Computed values

trigonal In2Zr4CO (space group P-3m1) was studied in r2SCAN, where its absorption of a small sphere in water (400 to 700 nm) equals 17 μm²/μm³ and its absorption of a small sphere in water (700 to 1350 nm) equals 4.6 μm²/μm³.
BPN3H9 (space group P21/c) was studied in r2SCAN+rVV10, where its hole mass (at 2° from c) equals 1.5 m_e, its hole mass (along b) equals 4.8 m_e and its hole mass (at 2° from the normal to the bc plane) equals 32 m_e.
RuIrF6 (space group R-3) was studied in r2SCAN, where its magnetisation equals 0.12 T.
cubic MgTe (space group F-43m) was studied in r2SCAN + spin-orbit coupling, where its valence split off energy equals 0.83 eV, its valence spin splitting equals 0.00 meV and its conduction spin splitting equals 0.00 meV.
Within r2SCAN, tetragonal ordered Ba2.5Sr0.5Mg2 (space group P4/mmm) is found to have a field gradient Vzz (Sr) of 0.32 ×10²¹ V/m², a field gradient's asymmetry (Sr) of 0.00, a quadrupole coupling size (Sr) of 2.37 MHz and a highest NQR line (Sr) of 0.394 MHz.
Within HSE06, monoclinic C8H5NO6 (space group C2/c) is found to have a calculated band gap of 4.5 eV.
orthorhombic FeScB2 (space group Pnma) was studied in r2SCAN, where its site moments (Sc) equals -0.12 μB and its site moments (Fe) equals 1.30 μB.
hexagonal NbZr2B6 (space group P6/mmm) was studied in r2SCAN, where its permittivity at 633 nm (ε1) equals 1.9 and its permittivity at 633 nm (ε2) equals 17.